{"formula": "amorphous InGaZnO4 (cooled at 3 K/ps)", "case": "Ga atom (with a share of the trapped electrons; neighbours O at 1.86, 1.90 and 1.97 Å; nearest metal In at 2.72 Å; 3.58 Å from the defect) at interstitial H (charge -1; as a hydroxyl; nearest metals Ga at 2.6 Å, Ga at 2.6 Å, Zn at 3.1 Å, Zn at 3.1 Å and Zn at 3.2 Å)", "xc": "LAK ΔSCF on r2SCAN geometries", "remark": "not checked against measurements; a learned potential made the glass; metals trap two of the electrons, and in HSE06 such forms are almost never as stable as charge +1; includes a lasting rearrangement of the glass; without the cell's charged background, about 0.2 eV higher per unit of positive charge", "ΔBE(Ga 2p) relative to the Ga mean in the defect-free film [eV]": -0.23}
{"formula": "β-Ga2O3", "sg": "C2/m", "case": "C on O's site next to C on O's site, charge +2, on the O site with 3 Ga at 1.84 to 1.94 Å, atom: Ga with 3 O at 1.80 to 1.85 Å and 1 C at 2.01 Å, 2.0 Å from the defect", "xc": "HSE06 ΔSCF on r2SCAN geometries", "remark": "such values missed their lab check, which had only other elements", "Ga 2p BE shift referenced to the same crystallographic site in the pristine host [eV]": 1.05, "Ga 2p binding energy minus its site-averaged value in the defect-free lattice [eV]": 1.09}